When the (11-20) surface of NaAg2TlSe2 [P-3m1] (11.1 Å film) is calculated with DFT-HSE06, the average distance from each atom to its closest neighbor is 2.792 Å, the vertical distance between the film's topmost and bottommost nuclei is 9.308 Å and the minimum atomic pair distance r<sub>min</sub> is 2.580 Å. We ran DFT-r2SCAN on the (100) surface of Pt<sub>3</sub>Cu<sub>4</sub> [C2/m, monoclinic] (5.2-Å-thick slab) and found that its average distance from each atom to its closest neighbor is 2.558 Å, its vertical distance between the film's topmost and bottommost nuclei is 4.256 Å and its minimum atomic pair distance r<sub>min</sub> is 2.552 Å. We ran HSE06+D3 on a 2D form of ZrOTe [P4/nmm, tetragonal] (1-layer) and found that its average distance from each atom to its closest neighbor is 2.467 Å, its geometric thickness (center to center of the outermost atoms) is 5.720 Å and its lattice parameter a is 3.626 Å. We ran DFT-HSE06 on the (11-20) surface of GaBAs<sub>2</sub> [P3m1, trigonal] (7.3-Å-thick slab) and found that its average distance from each atom to its closest neighbor is 2.141 Å, its vertical distance between the film's topmost and bottommost nuclei is 6.381 Å and its minimum atomic pair distance r<sub>min</sub> is 2.016 Å. When the (001) surface of Mg<sub>3</sub>RhGa<sub>2</sub> [Immm, orthorhombic] (7.7-Å-thick slab) is calculated with DFT-r2SCAN, the average distance from each atom to its closest neighbor is 2.674 Å, the vertical distance between the film's topmost and bottommost nuclei is 5.398 Å and the minimum atomic pair distance r<sub>min</sub> is 2.556 Å. When the (001) surface of AgSn2Bi [Cmcm] (4.3 Å film) is calculated with DFT-PBEsol, the average distance from each atom to its closest neighbor is 2.982 Å, the vertical distance between the film's topmost and bottommost nuclei is 3.053 Å and the minimum atomic pair distance r<sub>min</sub> is 2.954 Å. When a sheet of HfZr3S8 [P2/m] (2 layers) is calculated with r2SCAN+D3(BJ), the average distance from each atom to its closest neighbor is 2.554 Å, the geometric thickness (center to center of the outermost atoms) is 8.756 Å and the mean interlayer distance is 5.866 Å. We ran DFT-r2SCAN on the (001) surface of Hf2Au8Zn [Immm] (6.3 Å film) and found that its average distance from each atom to its closest neighbor is 2.720 Å, its vertical distance between the film's topmost and bottommost nuclei is 4.782 Å and its minimum atomic pair distance r<sub>min</sub> is 2.657 Å. When a (11-20) surface slab of KYbS<sub>2</sub> (approx. thickness 8 Å, Cs instead of the outermost K) is calculated with DFT-PBEsol, the average distance from each atom to its closest neighbor is 2.744 Å, the geometric thickness (center to center of the outermost atoms) is 7.197 Å and the substituent–host nearest-neighbor distance in the film is 3.388 Å. We ran DFT-HSE06 on the (11-20) surface of SrCoAsO<sub>6</sub> [P312, trigonal] (4.9-Å-thick slab) and found that its average distance from each atom to its closest neighbor is 1.784 Å, its vertical distance between the film's topmost and bottommost nuclei is 4.543 Å and its minimum atomic pair distance r<sub>min</sub> is 1.614 Å. We ran DFT-r2SCAN on the (10-10) surface of Co2AuCuSn4 [P-3m1] (3.5 Å film) and found that its average distance from each atom to its closest neighbor is 2.602 Å, its vertical distance between the film's topmost and bottommost nuclei is 2.318 Å and its minimum atomic pair distance r<sub>min</sub> is 2.568 Å. When the (010) surface of Hf5Ga [Cmmm] (13.1 Å film) is calculated with DFT-r2SCAN, the average distance from each atom to its closest neighbor is 3.007 Å, the vertical distance between the film's topmost and bottommost nuclei is 10.77 Å and the minimum atomic pair distance r<sub>min</sub> is 2.975 Å. When the (11-20) surface of MgPtO<sub>3</sub> [R3c, rhombohedral] (7.7-Å-thick slab) is calculated with DFT-r2SCAN, the average distance from each atom to its closest neighbor is 1.981 Å, the vertical distance between the film's topmost and bottommost nuclei is 7.201 Å and the minimum atomic pair distance r<sub>min</sub> is 1.875 Å. When the (100) surface of Hf<sub>4</sub>Fe [I4/m, tetragonal] (11.5-Å-thick slab) is calculated with DFT-r2SCAN, the average distance from each atom to its closest neighbor is 2.671 Å, the vertical distance between the film's topmost and bottommost nuclei is 10.47 Å and the minimum atomic pair distance r<sub>min</sub> is 2.551 Å. We ran DFT-PBEsol on the (11-20) surface of GdPtP [P-6m2] (4.1 Å film) and found that its average distance from each atom to its closest neighbor is 2.518 Å, its vertical distance between the film's topmost and bottommost nuclei is 2.200 Å and its minimum atomic pair distance r<sub>min</sub> is 2.365 Å. We ran DFT-PBEsol on a (110) surface slab of AgZnTe<sub>2</sub> (approx. thickness 9 Å, Se instead of the outermost Te) and found that its average distance from each atom to its closest neighbor is 2.509 Å, its geometric thickness (center to center of the outermost atoms) is 7.164 Å and its substituent–host nearest-neighbor distance in the film is 2.362 Å. When the (100) surface of LaCu2GaSn [P4/nmm] (8.7 Å film) is calculated with DFT-r2SCAN, the average distance from each atom to its closest neighbor is 2.650 Å, the vertical distance between the film's topmost and bottommost nuclei is 7.370 Å and the minimum atomic pair distance r<sub>min</sub> is 2.451 Å. When the (11-20) surface of LiBeAs [P6<sub>3</sub>mc, hexagonal] (3.8-Å-thick slab) is calculated with DFT-HSE06, the average distance from each atom to its closest neighbor is 2.256 Å, the vertical distance between the film's topmost and bottommost nuclei is 2.506 Å and the minimum atomic pair distance r<sub>min</sub> is 2.193 Å. We ran DFT-HSE06 on the (10-10) surface of InGeO<sub>3</sub> [P-31m, trigonal] (18.5-Å-thick slab) and found that its average distance from each atom to its closest neighbor is 1.852 Å, its vertical distance between the film's topmost and bottommost nuclei is 16.80 Å and its minimum atomic pair distance r<sub>min</sub> is 1.775 Å. We ran DFT-r2SCAN on the (100) surface of Ag<sub>3</sub>Te [I4/mmm, tetragonal] (4.3-Å-thick slab) and found that its average distance from each atom to its closest neighbor is 2.772 Å, its vertical distance between the film's topmost and bottommost nuclei is 3.427 Å and its minimum atomic pair distance r<sub>min</sub> is 2.676 Å. We ran DFT-r2SCAN on the (101) surface of Y<sub>5</sub>CuGa<sub>4</sub> [P4/mmm, tetragonal] (13.7-Å-thick slab) and found that its average distance from each atom to its closest neighbor is 2.930 Å, its vertical distance between the film's topmost and bottommost nuclei is 12.82 Å and its minimum atomic pair distance r<sub>min</sub> is 2.659 Å. When the (10-10) surface of YPt<sub>2</sub>Al [P6<sub>3</sub>/mmc, hexagonal] (7.5-Å-thick slab) is calculated with DFT-r2SCAN, the average distance from each atom to its closest neighbor is 2.617 Å, the vertical distance between the film's topmost and bottommost nuclei is 5.925 Å and the minimum atomic pair distance r<sub>min</sub> is 2.520 Å. We ran DFT-r2SCAN on the (11-20) surface of SrMg<sub>2</sub>Pt [R3m, rhombohedral] (11.5-Å-thick slab) and found that its average distance from each atom to its closest neighbor is 2.770 Å, its vertical distance between the film's topmost and bottommost nuclei is 9.732 Å and its minimum atomic pair distance r<sub>min</sub> is 2.556 Å. When a (110) film of ScAg8Zn2 (about 8 Å thick (on the ordered crystal's own axes), with Au for the outermost Ag) is calculated with DFT-PBEsol, the average distance from each atom to its closest neighbor is 2.698 Å, the geometric thickness (center to center of the outermost atoms) is 7.026 Å and the substituent–host nearest-neighbor distance in the film is 2.689 Å. We ran DFT-PBEsol on the (010) surface of EuIrSn<sub>2</sub> [Cmcm, orthorhombic] (16.5-Å-thick slab) and found that its average distance from each atom to its closest neighbor is 2.810 Å, its vertical distance between the film's topmost and bottommost nuclei is 14.54 Å and its minimum atomic pair distance r<sub>min</sub> is 2.706 Å. We ran DFT-HSE06 on the (11-20) surface of CdZn<sub>2</sub>S<sub>2</sub>Se [R3m, rhombohedral] (5.9-Å-thick slab) and found that its average distance from each atom to its closest neighbor is 2.353 Å, its vertical distance between the film's topmost and bottommost nuclei is 4.691 Å and its minimum atomic pair distance r<sub>min</sub> is 2.258 Å. We ran DFT-PBEsol on a (001) surface slab of Sc<sub>5</sub>Bi<sub>4</sub>Se (film thickness ~15 Å, plane indexed on the ordered lattice, Sb replacing the outermost Bi atoms) and found that its average distance from each atom to its closest neighbor is 2.831 Å, its geometric thickness (center to center of the outermost atoms) is 11.64 Å and its substituent–host nearest-neighbor distance in the film is 2.927 Å. When the (010) surface of YScMn<sub>2</sub>CSi<sub>2</sub> [Cm, monoclinic] (3.7-Å-thick slab) is calculated with DFT-r2SCAN, the average distance from each atom to its closest neighbor is 2.120 Å, the vertical distance between the film's topmost and bottommost nuclei is 2.277 Å and the minimum atomic pair distance r<sub>min</sub> is 1.848 Å. When the (010) surface of AgBi<sub>2</sub>O<sub>3</sub>F [P2<sub>1</sub>/m, monoclinic] (8.9-Å-thick slab) is calculated with DFT-HSE06, the average distance from each atom to its closest neighbor is 2.140 Å, the vertical distance between the film's topmost and bottommost nuclei is 7.921 Å and the minimum atomic pair distance r<sub>min</sub> is 2.051 Å. When the (010) surface of CaLaCuTe<sub>3</sub> [P2<sub>1</sub>/m, monoclinic] (6.4-Å-thick slab) is calculated with DFT-HSE06, the average distance from each atom to its closest neighbor is 2.817 Å, the vertical distance between the film's topmost and bottommost nuclei is 5.623 Å and the minimum atomic pair distance r<sub>min</sub> is 2.545 Å. When the (010) surface of Y<sub>3</sub>Au<sub>4</sub>Ga<sub>2</sub> [C2/m, monoclinic] (6.8-Å-thick slab) is calculated with DFT-r2SCAN, the average distance from each atom to its closest neighbor is 2.720 Å, the vertical distance between the film's topmost and bottommost nuclei is 5.191 Å and the minimum atomic pair distance r<sub>min</sub> is 2.592 Å. We ran DFT-r2SCAN on the (110) surface of AuIn<sub>6</sub>Bi<sub>2</sub> [P2/m, monoclinic] (7.6-Å-thick slab) and found that its average distance from each atom to its closest neighbor is 2.886 Å, its vertical distance between the film's topmost and bottommost nuclei is 5.883 Å and its minimum atomic pair distance r<sub>min</sub> is 2.798 Å.